First-principles data

Compound & System & Method & Remark & Result \\
\hline
low-cristobalite SiO2(101) carrying 4.9 single (Q³) SiOH groups per 100 Å² & reaction O-Ta(NMe2)4* → O-TaH(NMe2)3* + MeN=CH2 (β-hydride elimination; following O-H* + Ta(NMe2)5 → O-Ta(NMe2)4* + HNMe2; the grafted Ta is bonded to one O of the surface), 1.63 nm² supercell & HSE06-D3(BJ)//r²SCAN+rVV10 & the saddle may be that of another motion & calculated band gap of the thin slab at the transition state (surface states included) 4.21 eV \\
β-Si3N4(0001) with 6.0 × 10¹⁴ Cl/cm² and 6.0 × 10¹⁴ NH/cm² & etch step (*N)2(*NH)SiCl + HCl(g) + H2O(g) → (*N)2SiCl2···*NH2 + H2O(g) (HCl adding across the Si-N back bond (to *NH), with H2O as the proton's relay), 1.50 nm² surface cell & HSE06-D3(BJ)//r²SCAN+rVV10 & one edge is a state of the slab's back & calculated E_gap (thin slab, incl. surface states, before reaction) 4.97 eV; slab valence band maximum (VBM) including surface states, relative to vacuum, before reaction -7.07 eV; E_LUMO (slab, before reaction, vs. vacuum) -2.10 eV; calculated thin-slab E_gap incl. surface states after reaction and desorption of any volatile product 4.86 eV; E_HOMO of the reacted slab (E_vac = 0, any gas product removed) -7.24 eV; lowest unoccupied energy level of the slab relative to vacuum after the reaction step and removal of any gaseous product -2.37 eV \\
hydrogen-terminated germanium (111) with one Ge-H bond per top-layer atom & etch step (*Ge)GeHCl2 → *GeCl + GeHCl(g) (GeHCl leaving), 1.25 nm² surface cell & HSE06-D3(BJ)//r²SCAN+rVV10 & its k-points omit Γ, so the gap may be too wide & calculated E_gap (thin slab, incl. surface states, before reaction) 1.82 eV; slab valence band maximum (VBM) including surface states, relative to vacuum, before reaction -5.32 eV; E_LUMO (slab, before reaction, vs. vacuum) -3.50 eV; calculated thin-slab E_gap incl. surface states after reaction and desorption of any volatile product 1.82 eV; E_HOMO of the reacted slab (E_vac = 0, any gas product removed) -5.18 eV; lowest unoccupied energy level of the slab relative to vacuum after the reaction step and removal of any gaseous product -3.36 eV \\
(2×1)-reconstructed Si0.5Ge0.5(100) surface with each dimer atom terminated by one chlorine atom & etch step (*Ge)GeCl3 + *Si-Cl → *Ge-*Si + GeCl4(g), where the two that stay were already bonded before the step (GeCl4 leaving, with a neighbour's Cl; once the site has reacted with 2 HCl), before its 2.49 Å bond breaks, the reacting Ge has bonded neighbors Cl at 2.15, 2.15, 2.16 Å and Ge at 2.49 Å, simulation cell area 1.22 nm² & HSE06-D3(BJ)//r²SCAN+rVV10 & includes the strain of a crowded layer; its k-points omit Γ, so the gap may be too wide; one random arrangement of the alloy & calculated E_gap (thin slab, incl. surface states, before reaction) 2.06 eV; slab valence band maximum (VBM) including surface states, relative to vacuum, before reaction -6.66 eV; E_LUMO (slab, before reaction, vs. vacuum) -4.60 eV \\
hydroxylated α-Al2O3(0001) (15.3 bridging OH nm⁻²) & reaction O-H* + Mg(EtCp)2 → O-Mg(EtCp)* + EtCpH (first ligand exchange), 1.37 nm² supercell & HSE06-D3(BJ)//r²SCAN+rVV10 & - & calculated energy gap of the unreacted thin slab including surface states 5.60 eV; highest occupied orbital energy E_HOMO of the unreacted slab (vacuum level at zero) -6.36 eV; pre-reaction slab LUMO (vs. vacuum) -0.76 eV; calculated energy gap of the reacted thin slab including surface states once any gaseous product has left 4.39 eV; post-reaction HOMO level of the slab relative to E_vac (any gaseous by-product removed) -5.60 eV; slab LUMO energy relative to vacuum after the reaction step (any gaseous product removed) -1.21 eV \\
Si(100)-2×1 with the dangling bond of every dimer atom saturated by one Cl & etch step ClF3(g) → ClF (near the surface, with no covalent bond to it) + F (held as an anion, near the surface but with no covalent bond to it) + F (on the site's own Si), with the surface's Si-Si parted (the first reaction of ClF3 near the Si-Si dimer bond of (*Si)2(*SiCl)SiCl), 1.18 nm² surface cell & HSE06-D3(BJ)//r²SCAN+rVV10 & its k-points omit Γ, so the gap may be too wide; the path was followed in a higher electronic state & calculated HOMO–LUMO gap of the thin slab with the reaction products adsorbed, including surface states 1.01 eV \\
otherwise clean GaP(110) surface & reaction SiH3* → SiH2* + H* (decomposition of an adsorbed fragment; the group's H moves to a surface Ga atom that is two bonds from its site, and its Si atom bonds to a surface P atom that is three or more bonds from its site) at two bonded surface atoms (Ga-SiH3 and P-H), 1.25 nm² supercell & r²SCAN+rVV10 & its k-points omit Γ, so the gap may be too wide & calculated energy gap of the unreacted thin slab including surface states 1.91 eV; calculated band gap of the thin slab at the transition state (surface states included) 1.85 eV; calculated HOMO–LUMO gap of the thin slab with adsorbed reaction products (including surface states) 1.88 eV \\
clean GaN(11-20) & reaction B(C2H5)3(g) → B(C2H5)2* + C2H5* (dissociative adsorption; B(C2H5)2 goes to the N atom and C2H5 to the Ga atom) at two bonded surface atoms (bare Ga and bare N), 1.14 nm² cell & HSE06-D3(BJ)//r²SCAN+rVV10 & its k-points omit Γ, so the gap may be too wide & calculated energy gap of the unreacted thin slab including surface states 3.94 eV; highest occupied orbital energy E_HOMO of the unreacted slab (vacuum level at zero) -6.65 eV; pre-reaction slab LUMO (vs. vacuum) -2.70 eV; calculated band gap of the thin slab at the transition state (surface states included) 3.79 eV; calculated HOMO–LUMO gap of the thin slab with adsorbed reaction products (including surface states) 3.62 eV \\